Computed values

- trigonal cesium strontium bismuth bromide CsSrBiBr$_{6}$(11-20) surface (P312), 15.3 Å thick film: HISS (remark: doubtful: it includes the strain energy of another functional's geometry) surface energy 0.17 J/m²
- orthorhombic ruthenium cobalt silicide RuCo$_{4}$Si$_{5}$ (Cmmm): PET-OMat-S (machine-learned potential) formation energy -0.42 eV per atom
- triclinic intermetallic Ta$_{12}$MoW$_{5}$ (P-1), dopants far apart: r²SCAN density of states within about 0.4 eV of the Fermi level 0.919 states/eV per atom, interaction energy of the pair (negative for attraction) -0.003 eV
- intermetallic TiRh$_{3}$, (111) slab, around 13 Å in thickness: LDA work function 4.77 eV